{"compound": "TiMoAl4", "space_group": "Amm2", "system": "neutral Al vacancy (site 2 of 4), under -1% of biaxial strain in the (010) plane (on the ordered crystal's own axes), 36-atom cell, from the pure elements", "method": "LDA", "remark": "doubtful: it includes the strain energy of another functional's geometry", "energy of formation [eV]": 1.70}
{"compound": "ZrGeO4", "space_group": "Cmmm", "system": "neutral Ge vacancy, 24-atom cell, from the pure elements", "method": "PBEsol", "energy of formation [eV]": 10.35}
{"compound": "ZrHf₅C₆", "space_group": "C2/m, no. 12", "system": "neutral Hf vacancy (VHf) (site 1 of 3), 24-atom host supercell, chemical potentials taken from the elemental phases", "method": "LAK", "remark": "doubtful: it includes the strain energy of another functional's geometry", "energy of formation [eV]": 9.83}
{"compound": "h-MgO", "space_group": "P6₃/mmc, no. 194", "system": "neutral native Mg interstitial (Mgᵢ), 32-atom host supercell, O-rich regime", "method": "SevenNet-0 (machine-learned potential)", "energy of formation [eV]": 9.38}
{"compound": "Ga₃InN₄", "space_group": "Amm2, no. 38", "system": "neutral N vacancy (VN) (next to 3 Ga and 1 In), biaxial ε_∥ = -0.5% in (010) ({110} in cubic indices), 32 atoms/cell, μ_i from the pure elements", "method": "PBE+D3", "remark": "doubtful: it includes the strain energy of another functional's geometry", "energy of formation [eV]": 2.80}
{"compound": "2H-WSe₂", "system": "neutral O interstitial defect (Oᵢ), 24-atom host supercell, W-rich regime", "method": "LDA", "remark": "doubtful: it includes the strain energy of another functional's geometry", "energy of formation [eV]": -0.80}
{"compound": "Co₄NbTi", "space_group": "F4̄3m, no. 216", "system": "neutral Co-on-Ti antisite defect (CoTi), 24-atom host supercell, chemical potentials taken from the elemental phases", "method": "LDA", "energy of formation [eV]": 0.97}
{"compound": "AlGaO₃", "space_group": "R3̄, no. 148", "system": "neutral Ga vacancy (VGa), 40-atom host supercell, chemical potentials taken from the elemental phases", "method": "PBE", "remark": "doubtful: it includes the strain energy of another functional's geometry", "energy of formation [eV]": 8.61}
{"compound": "SrPtSi", "space_group": "P213", "system": "neutral Sr vacancy, 24-atom cell, from the pure elements", "method": "WC", "remark": "doubtful: it includes the strain energy of another functional's geometry", "energy of formation [eV]": 3.87}
{"compound": "IrPd2NiGe2", "space_group": "P21/m", "system": "neutral Pd-on-Ge antisite (next to 3 Ir, 1 Ni and 5 Pd), 24-atom cell, from the pure elements", "method": "MACE-MPA-0 (machine-learned potential)", "energy of formation [eV]": 1.80}
{"compound": "Ac3In", "space_group": "P63/mmc", "system": "neutral Ac vacancy, 24-atom cell, Ac-rich", "method": "r²SCAN+D3(BJ)", "energy of formation [eV]": 1.00}
{"compound": "NbAlN₂", "space_group": "R3̄m, no. 166", "system": "neutral N vacancy (VN), 28-atom host supercell, chemical potentials taken from the elemental phases", "method": "SevenNet-l3i5 (machine-learned potential)", "energy of formation [eV]": 2.72}